First-principles data

Within GGA-PBEsol, AlTaRuCo5 (Pmm2) is found to have a magnetic moment of 0.2 μB/atom.